Computed values

amorphous SiO2 with 4.1 OH per nm², reaction Al(iBu)3 → AlC8H18* + C4H9* (Al(iBu)3 = triisobutylaluminium), 1.45 nm² cell, gas at 10 Pa / transition-state theory on rev-vdW-DF2//r2SCAN+rVV10 (remark: this method missed its lab check on sticking probabilities; one patch of a glass that a learned potential made; the slab has a lower form; with estimated vibrations) / decadic logarithm of the rate coefficient in s⁻¹ for reaction out of the adsorbed state at 250 °C: 0.7
OH- and NH-terminated β-Si3N4(0001) (6.0 OH/nm², 6.0 NH/nm²), reaction O-H* + Ru(EtCp)(dmpd) → O-Ru(dmpd)* + EtCpH (Ru(EtCp)(dmpd) = (2,4-dimethylpentadienyl)(ethylcyclopentadienyl)ruthenium), 10 Pa gas pressure, 1.50 nm² cell / transition-state theory on rev-vdW-DF2//r2SCAN+rVV10 (remark: this method missed its lab check on sticking probabilities; the slab has a lower form; with estimated vibrations) / decadic logarithm of the rate coefficient in s⁻¹ for reaction out of the adsorbed state at 250 °C: -2.5